We ran r²SCAN on the (0001) Sn surface in P63/mmc (d_slab = 7.6 Å, hydrogen termination) and found that its E_vac − E_VBM is 4.80 eV.
When the (001) alpha-BaCu2Se2 surface (21.3 Å thick) is calculated with GGA-PBEsol, the E_vac − E_VBM is 2.94 eV.
When BiSeI (Pnma) is measured, the ionisation energy is 6.3 eV (approximate; BiOI contamination observed on sample surface). When the (010) BiSeI surface in Pnma (6.3 Å thick) is calculated with DFT-LDA, the E_vac − E_VBM is 5.70 eV.
When the (001) LiCrGe2O6 surface in C2/c (10.2 Å thick) is calculated with r2SCAN+rVV10, the E_vac − E_VBM is 6.17 eV.
When Br on the Se site (Br_Se) (next to 1 Mo and 2 Re) in a sheet of TaMoReSe6 (sublattice concentration 1/18) is calculated with GGA-PBEsol (remark: doubtful), the E_vac − E_VBM is 4.18 eV.
When the (11-20) Sc2Te3 surface in R-3 (10.6 Å thick) is calculated with DFT-LDA, the E_vac − E_VBM is 5.62 eV.
We ran SG4 on the (10-10) surface of FrRb2Br3 in P-3m1 (17.1 Å film) and found that its E_vac − E_VBM is 4.67 eV.
When the (001) Ag2Se surface in Pnma (13.8 Å thick) is calculated with HISS, the E_vac − E_VBM is 5.89 eV.
When the (100) Ag2SnS2Se surface in Cmc21 (12.2 Å thick) is calculated with DFT-LDA, the E_vac − E_VBM is 5.52 eV.
When the (001) CsAuTeSe2 surface in C2/c (10.9 Å thick) is calculated with PBEsol+D3, the E_vac − E_VBM is 4.79 eV.
When the (010) ordered MgS0.2Se0.8 surface in Immm (8.1 Å thick) is calculated with r2SCAN+D3(BJ), the E_vac − E_VBM is 5.47 eV.
When the (100) MgAl2GeN4 surface in I-42m (9.0 Å thick) is calculated with r²SCAN, the E_vac − E_VBM is 6.14 eV.
When the (010) Pb3TeO4I2 surface in Amm2 (8.6 Å thick) is calculated with r²SCAN, the E_vac − E_VBM is 6.13 eV.
When S substituting for O in a sheet of NiO2 (1 in 24) is calculated with HSE (remark: doubtful), the E_vac − E_VBM is 9.08 eV.
We ran HISS on the (100) AgCd2GaSe4 surface in I-42m (9.0 Å thick) and found that its E_vac − E_VBM is 6.74 eV.
When the (11-20) MgBe2P2 surface in P-3m1 (7.3 Å thick) is calculated with LAK, the E_vac − E_VBM is 5.22 eV.
We ran r2SCAN+SOC on the (100) BaSrSi surface in Pnma (12.6 Å thick) and found that its E_vac − E_VBM is 1.80 eV.
When a 2D form of Sn2GeS2Se4 is calculated with HSE, the E_vac − E_VBM is 6.44 eV.
We ran HSE on the (100) ordered ZnS0.25Te0.75 surface in I-42m (14.7 Å thick) and found that its E_vac − E_VBM is 5.04 eV.
When a sheet of NiRe2O8 in P-3m1 (1 layer) is calculated with rVV10, the E_vac − E_VBM is 7.82 eV.
When a 2D form of HfPt3S8 in C2/m (1L) is calculated with r²SCAN, the E_vac − E_VBM is 6.48 eV.
When the (010) ordered Si0.5Ge0.25Sn0.25 surface in Fmm2 (d_slab = 14.5 Å, hydrogen termination) is calculated with r2SCAN+rVV10, the E_vac − E_VBM is 4.37 eV.
When the (11-20) CdZn3Se2Te2 surface in P3m1 (10.5 Å thick) is calculated with HSE, the E_vac − E_VBM is 5.81 eV.
We ran HSE12s on a 2D form of ZrTe (remark: doubtful) and found that its E_vac − E_VBM is 3.84 eV.
We ran r2SCAN+rVV10 on the (010) IrIn2BiO8 surface in Cmmm (10.4 Å thick) (remark: not the ground state) and found that its E_vac − E_VBM is 6.48 eV.
We ran GGA-PBEsol on the (110) AuSbTe surface in C2/c (4.2 Å thick) and found that its E_vac − E_VBM is 4.57 eV.
We ran HISS+SOC on the (11-20) surface of Cs3GaF6 in R-3 (10.1 Å film) (remark: doubtful: the cells may differ in a second way, such as a distortion that only some of them made, so their differences needn't come from the stated change) and found that its E_vac − E_VBM is 9.37 eV.
When the (010) Y3Sc2InN6 surface in Cmmm (14.2 Å thick) is calculated with GAM, the E_vac − E_VBM is 3.35 eV.
We ran r²SCAN on the (100) Ga2Al3As3Sb2 surface in I-4m2 (8.3 Å thick) and found that its E_vac − E_VBM is 5.03 eV.
When the (10-10) Cd3SSe2 surface in P63mc (11.0 Å thick) is calculated with DFT-LDA, the E_vac − E_VBM is 5.82 eV.
We ran r²SCAN on the (110) ZrSnO4 surface in C2/c (9.2 Å thick) and found that its E_vac − E_VBM is 6.30 eV.
When the (100) KAuTe2 surface in P4/mbm (4.0 Å thick) is calculated with GGA-PBEsol, the E_vac − E_VBM is 4.99 eV.